{"formula": "Cd₂SnSSe₂", "sg": "P3m1", "xc": "r²SCAN", "hole mass (harmonic mean over directions) [m_e]": 0.594}
{"formula": "molybdenum mononitride", "sg": "P6₃/mmc", "case": "biaxially strained by +2.4% in the (112̄0) plane, cell otherwise fixed", "xc": "GGA-PBEsol", "density of states within about 0.2 eV of the Fermi level [states/eV per atom]": 0.410, "energy relative to the unstrained cell [meV/atom]": 31.82, "mean in-plane stress, positive in tension [GPa]": 20.39}
{"formula": "ordered YSc₀.₅In₀.₅N₂", "sg": "Cmmm", "case": "under 2 GPa", "xc": "vdW-DF", "calculated band gap [eV]": 0.93}
{"formula": "Cs₂SnSb₂", "sg": "Ibam", "xc": "r²SCAN", "formation energy [eV/atom]": -0.53}
{"formula": "V₃C₂", "sg": "R3̄c", "xc": "vdW-DF3-opt2", "formation energy [eV/atom]": -0.58}
{"formula": "Ti₃MoSi₂", "sg": "P3̄m1", "case": "constrained to the Ti₃MoAl₂ lattice", "xc": "r²SCAN", "resistivity times mean free path, ρλ (along c) [10⁻¹⁶ Ω m²]": 10.29}
{"formula": "LuTa₂Ru₃", "sg": "P4/mmm", "xc": "HSE", "calculated band gap [eV]": 0.00}
{"formula": "LiHg2TlS4", "sg": "I-42m", "xc": "optB88-vdW", "formation energy [eV/atom]": -0.50}
{"formula": "Rb2TeO2F4", "sg": "I4/m", "xc": "r2SCAN+D3(BJ)", "remark": "doubtful", "hole mass (harmonic mean over directions) [m_e]": 5.274}
{"formula": "TaZrWMo", "sg": "P4mm", "xc": "GGA-PBEsol", "phonon-limited resistivity at 300 K [μΩ cm]": 14.0}
{"formula": "Ti₃C", "sg": "Cmmm", "xc": "GGA-PBEsol", "remark": "without LO-TO splitting", "highest zone-center phonon frequency [cm-1]": 706}
{"formula": "MgZn3Se4", "sg": "P-4m2", "case": "on the lattice of MgZn3S4", "xc": "r²SCAN", "lowest optical phonon at the zone centre (negative if imaginary) [cm⁻¹]": 35.68, "mean electronic relative permittivity": 5.763, "long-wavelength refractive index (mean over directions)": 2.401, "birefringence (extraordinary less ordinary index)": -0.027}
{"formula": "YPd₂Al₃", "sg": "P6/mmm", "case": "biaxially strained by +3% in the (101̄0) plane, cell otherwise fixed", "xc": "r²SCAN", "mean distance to the nearest neighbour [Å]": 2.741, "shortest distance from Al to its first shell of neighbours [Å]": 2.662, "longest distance from Al to its first shell of neighbours [Å]": 2.761}
{"formula": "L21 Co₂MnTi", "xc": "r²SCAN", "remark": "doubtful", "density [g/cm³]": 7.325, "mean distance to the nearest neighbour [Å]": 2.533, "lattice constant a [Å]": 5.849, "mean distance from the Ti site to its 8 nearest neighbours [Å]": 2.533}
{"formula": "Ag5Cu", "sg": "P4/mmm", "xc": "GGA-PBEsol", "remark": "without LO-TO splitting", "highest zone-center phonon frequency [cm-1]": 202}
{"formula": "SrYAl₄", "sg": "I4̄m2", "xc": "PET-OMat-S (machine-learned potential)", "lowest optical phonon at the zone centre (negative if imaginary) [cm⁻¹]": 98.61}
{"formula": "PrInSe₂", "sg": "Amm2", "xc": "GGA-PBEsol", "lattice constant a [Å]": 4.369, "lattice constant b [Å]": 4.027, "lattice constant c [Å]": 11.13, "density [g/cm³]": 7.018, "mean distance to the nearest neighbour [Å]": 2.818}
{"formula": "zinc metasilicate", "sg": "C2/m", "xc": "GGA-PBEsol", "remark": "without LO-TO splitting", "highest zone-center phonon frequency [cm-1]": 903}
{"formula": "AgGa₂AsTe₂", "sg": "I4̄m2", "xc": "HSE", "lowest optical phonon at the zone centre (negative if imaginary) [cm⁻¹]": 35.38}
{"formula": "RuPt₄", "sg": "I4/m", "xc": "r²SCAN", "volume [Å³/atom]": 14.9}
{"formula": "scandium dioxide", "sg": "C2/m", "xc": "optB88-vdW", "calculated band gap [eV]": 3.38}
{"formula": "Ba₃Ti₂S₆", "sg": "I4/mmm", "xc": "LDA", "remark": "doubtful: it includes the strain energy of another functional's geometry", "formation energy [eV/atom]": -1.95}
{"formula": "Sr₂LaBiO₆", "sg": "R3̄", "xc": "AM05", "lowest optical phonon at the zone centre (negative if imaginary) [cm⁻¹]": 106.5}
{"formula": "HfAg", "sg": "Pmma", "xc": "GGA-PBEsol", "density of states within about 0.2 eV of the Fermi level [states/eV per atom]": 0.964, "mean Fermi velocity [10⁵ m/s]": 3.501, "shear modulus (Hill average) [GPa]": 35.00, "Young's modulus (Hill average) [GPa]": 96.08, "Drude plasma energy (mean over directions) [eV]": 4.836, "resistivity times mean free path, ρλ (mean over directions) [10⁻¹⁶ Ω m²]": 9.647}